DFT results

## Ag6InSn in P4/mmm
r²SCAN+D3(BJ) results
formation energy: 0.00 eV/atom

## PbCaZr₂O₆ in P4/mmm, #123
DFT-PBE results
remark: doubtful: it includes the strain energy of another functional's geometry
formation energy: -2.94 eV/atom

## TaNbP₂ in Cm, #8
DFT-PBEsol results
formation energy: -1.06 eV/atom

## wurtzite CdS in P63mc
PET-OMAD-S (machine-learned potential) results
formation energy: -0.63 eV/atom
lab value: formation enthalpy = -157 kJ/mol (wurtzite, 298 K)

## SrCaTiZrO₆ in F-43m, #216
DFT-r2SCAN results
formation energy: -3.49 eV/atom

## Cs₂TlFeF₆ in Fm-3m, #225
DFT-PBE results
formation energy: -2.41 eV/atom

## K5AgSe3 in P-62m
PET-OMat-S (machine-learned potential) results
formation energy: -0.86 eV/atom

## Ni2HgSe3 in P-3m1
PET-OMat-S (machine-learned potential) results
formation energy: -0.26 eV/atom

## Ge2Ga2Se5 in P-3m1
rev-vdW-DF2 results
formation energy: -0.34 eV/atom

## SnSO₅ in Pnma, #62
MACE-MPA-0 (machine-learned potential) results
formation energy: -1.46 eV/atom

## CuBi₂InSe₅ in P3m1, #156
PBE+D3(BJ) results
formation energy: -0.33 eV/atom

## Ta₂Re₂SeTe₇ in P3m1, #156
rVV10 results
formation energy: -0.02 eV/atom

## SiIn in P6₃mc, #186
DFT-PBEsol results
formation energy: 0.47 eV/atom

## TaHfC₂ in C2/m, #12
PET-MAD-S 1.6 (machine-learned potential) results
formation energy: -0.95 eV/atom

## HfWSi₄ in Cmmm, #65
DFT-r2SCAN results
formation energy: -0.25 eV/atom

## TaNb₂N₃ in P-62m, #189
PET-OMAD-S (machine-learned potential) results
formation energy: -1.33 eV/atom